Simulation summary

With DFT (PBEsol), we obtain for CrP4 (Immm) a V/N of 15.9 Å³/atom.

Calculations on Li2PtSb (F-43m) with HSEsol yield a V/N of 15.2 Å³/atom.

With r2SCAN meta-GGA, we obtain for hexagonal YHfCu4Al2 (P-6m2, hexagonal) a V/N of 16.1 Å³/atom.

With r2SCAN meta-GGA, we obtain for tetragonal ordered Mg0.4Cd0.6O (I4/mmm, tetragonal) a ΔHf of -1.85 eV/atom.

With HSE06+D3(BJ), we obtain for monoclinic Hg3GeSe4 (C2, monoclinic) a wavenumber of the lowest-lying optical phonon at the Brillouin zone centre (negative if imaginary) of 23.29 cm⁻¹.

With DFT-LDA, we obtain for rhombohedral ZnSiN2 (R3m, rhombohedral) a V/N of 10.2 Å³/atom.

With HSE06+BSE, we obtain for tetragonal AlN (P42/mnm, tetragonal) (biaxially strained by -2% in the (110) plane) a refractive index at 589 nm including excitonic effects of 2.148. When unstrained AlN (wurtzite, P63mc) is measured, the refractive index is 2.15 (300 K, infrared).

With BEEF-vdW, we obtain for tetragonal VMn2 (I4/mmm, tetragonal) an incompressibility of 248 GPa.

Calculations on Cr2Pt3 (I4/mmm) with DFT (PBEsol) yield an incompressibility of 281 GPa.

Calculations on Sc2CoRu2Ir (C2/m) with r2SCAN meta-GGA (remark: doubtful: the reference from which the result counts may be unsound) yield an alloy formation enthalpy from the R-3m parent compounds Sc2Ru3Ir and Sc2Co3Ir of -45.85 meV atom⁻¹.

Calculations on rhombohedral Ta4Nb3 (R-3m, rhombohedral) with PET-OMAD-S (machine-learned potential) yield an elastic tensor component C44 of 20.66 GPa, a Poisson's ratio (Voigt–Reuss–Hill average) of 0.440, a longitudinal wave velocity of the polycrystalline aggregate of 3.736 km/s, a transverse acoustic velocity vT in polycrystalline form of 1.222 km/s and a θD from elastic constants of 159.1 K.

Calculations on trigonal YZrSnC (P-3m1, trigonal) with r2SCAN meta-GGA yield a V/N of 20.1 Å³/atom.